Calculated properties

Compound & Symmetry & Case & Functional & Remark & Result \\
\hline
HfZr$_{2}$TiN$_{4}$ & C2/m & neutral Hf vacancy (V$_{Hf}$), 32-atom supercell, referenced to the pure elements & GGA-PBEsol & - & ΔE$_{f}$ 3.3 eV \\
TiAl$_{2}$Br$_{8}$ & C2/c & - & TASK & - & maximum site-projected spin moment 1.722 μ_B \\
Nb$_{4}$V$_{2}$C$_{3}$ & P31m & (10$\bar{1}$0) surface, film 9.1 angstroms in thickness & r²SCAN & - & density of electronic states g(E) within roughly 0.2 eV on either side of the Fermi level 0.600 states/eV per atom \\
ScZrGa4 & F-43m & - & HSE & - & density of electronic states g(E) within roughly 0.4 eV on either side of the Fermi level 0.331 states/eV per atom \\
MnCoNiSe3 & - & Cl substituting for Se (next to 2 Mn and 3 Ni) in a sheet, 1 in 18 & GGA-PBEsol & doubtful & density of electronic states g(E) within roughly 0.4 eV on either side of the Fermi level 0.650 states/eV per atom; spin polarization near the Fermi level 15.52 %; total magnetic moment per cell 5.74 μ_B; maximum site-projected spin moment 2.605 μ_B \\
theta-alumina & - & Ni at the Al position (Ni$_{Al}$) (4-fold site), 1 out of 16 & r²SCAN & - & total magnetic moment per cell 3 μ_B; maximum site-projected spin moment 1.939 μ_B \\
BaLaNO & Pmc21 & neutral N interstitial, 32-atom cell, from the pure elements & PBEsol+D3(BJ) & doubtful: it includes the strain energy of another functional's geometry & ΔE$_{f}$ -0.4 eV \\
WCrO$_{4}$ & Cmmm & (010) surface, film 13.4 angstroms in thickness & HSE & not the ground state; doubtful & spin polarization near the Fermi level 75.19 % \\
iridium monoboride & Pnma & - & HSE & - & density of electronic states g(E) within roughly 0.4 eV on either side of the Fermi level 0.076 states/eV per atom \\
MgHfSb & P4/nmm & (001) surface, film 7.3 angstroms in thickness & GGA-PBEsol & - & surface energy γ 0.6 J m⁻² \\
Ni3Ti-type TiPt$_{3}$ & - & Cu at the Pt position (Cu$_{Pt}$) (site 2 of 2), 1 out of 24 & SevenNet-l3i5 (machine-learned potential) & - & substitution energy 0.7 eV \\
SrTcO$_{3}$ & C2/m & - & SOGGA & - & direction-averaged hole mass m$_{h}$ (harmonic mean) 2.109 m0 \\
W$_{2}$SnS$_{4}$Se$_{2}$ & - & Cl at the Se position (Cl$_{Se}$) (next to 1 Sn and 2 W) in a sheet, dopant: Cl, 25% & r²SCAN & - & thickness between the outermost atoms 3.476 Å; relative variation of the area per atom 2.381 % \\
La3VAlS7 & P63 & neutral Al-on-La antisite, 24-atom cell & GGA-PBEsol & not the ground state; doubtful: the moment doesn't fit the electron count, so bands are partly filled on this k-mesh & density of electronic states g(E) within roughly 0.4 eV on either side of the Fermi level 0.193 states/eV per atom; spin polarization near the Fermi level -27.34 %; total magnetic moment per cell 4.362 μ_B; maximum site-projected spin moment 1.631 μ_B \\
AgIn & P6/mmm & neutral In on the Ag site (In$_{Ag}$), supercell size: 36 atoms, chemical potential limit: In-rich & PET-OMat-S (machine-learned potential) & - & ΔE$_{f}$ 0.5 eV \\
zeta-Ti$_{4}$N$_{3}$ & - & (11$\bar{2}$0) surface, film 4.5 angstroms in thickness & r²SCAN & - & computed energy band gap 0.0 eV \\
Ca$_{4}$Zn$_{3}$Sn & R$\bar{3}$m & (10$\bar{1}$0) surface, film 7.5 angstroms in thickness & r2SCAN+SOC & - & work function φ 3.0 eV \\
BaPd$_{2}$P$_{4}$ & I4/mmm & - & HSE & doubtful: it includes the strain energy of another functional's geometry & heat of formation -0.8 eV/atom \\
tin ditelluride & P$\bar{3}$m1 & - & PET-OMat-S (machine-learned potential) & doubtful: it relaxed to a cell whose proportions differ from the given one's by over 8% & mean atomic volume 32 Å3/atom \\
RhClI$_{2}$ & C2/m & 2D slab, 1 ML & HSE06+D3 & - & ionization potential 6.6 eV \\
Fr$_{4}$RbBr$_{5}$ & Immm & - & GGA-PBEsol & - & electron effective mass m* 0.33 m0 \\
CuCrSnSe$_{4}$ & Imma & - & GAM & - & density of electronic states g(E) within roughly 0.4 eV on either side of the Fermi level 0.273 states/eV per atom; spin polarization near the Fermi level 28.46 %; maximum site-projected spin moment 3.415 μ_B \\
scandium antimonide & P6$_{3}$/mmc & (11$\bar{2}$0) surface, film 4.1 angstroms in thickness & WC & - & ionization potential 5.5 eV \\
ZrAuGe$_{2}$ & C2/m & Ga at the Au position (Ga$_{Au}$), 1 out of 8 & r²SCAN & - & density of electronic states g(E) within roughly 0.4 eV on either side of the Fermi level 0.377 states/eV per atom \\
NiAs-type magnesium telluride & P6$_{3}$/mmc & Ru at the Mg position (Ru$_{Mg}$), 1 out of 24 & PBEsol+DMFT & - & maximum long-time d-shell magnetic moment in the paramagnetic phase 0.000 μ_B; largest instantaneous d-shell moment m$_{inst}$ 1.201 μ_B \\
Sr$_{2}$Pd$_{4}$PSb$_{3}$ & P$\bar{4}$m2 & As at the P position (As$_{P}$), 1 out of 4 & r²SCAN & - & substitution energy -0.3 eV \\
SrYAuSe3 & P21/m & - & SOGGA11 & - & mean atomic volume 27 Å3/atom \\
NaBeP & P63/mmc & (11-20) surface, 9.2 Å film & r²SCAN & - & ionization potential 4.8 eV \\
Co$_{3}$Pt$_{4}$Ni$_{2}$ & C2/m & - & HSE & doubtful: it includes the strain energy of another functional's geometry & heat of formation -0.4 eV/atom \\
CuAgZn$_{4}$Al$_{2}$Se$_{8}$ & Cm & - & HSE & - & energy relative to the composition-weighted average of AgZn$_{2}$AlSe$_{4}$ and CuZn$_{2}$AlSe$_{4}$ in their Pm forms 3.216 meV/atom \\
V$_{2}$MoO$_{6}$ & P4$_{2}$/mnm & - & PET-OMat-S (machine-learned potential) & doubtful: it relaxed to a cell whose proportions differ from the given one's by over 8% & polycrystalline shear modulus in the Voigt-Reuss-Hill approximation 96.42 GPa; Young's modulus (Voigt–Reuss–Hill average) 251.6 GPa; elastic stiffness c11 291.3 GPa; elastic stiffness c12 187.7 GPa; elastic stiffness c13 150.2 GPa; elastic stiffness c33 373.8 GPa \\
Ag2BeGeSe4 & I-4 & - & GGA-PBEsol & - & computed largest spacing between adjacent energy levels near the Fermi level 0.570 eV; computed energy gap between occupied and unoccupied states 0.570 eV \\